Al3 Co1 Fe5 Si3 (Imm2) | DFT-r2SCAN | mean distance from Fe to its 8 nearest neighbours 2.398 Å
Fe4Co2Al3Si3 (Imm2) | DFT-r2SCAN | mean distance from Fe to its 8 nearest neighbours 2.394 Å
Mn3FeRu2Ni3Ga3 (Imm2) | DFT-r2SCAN | mean distance from Fe to its 8 nearest neighbours 2.476 Å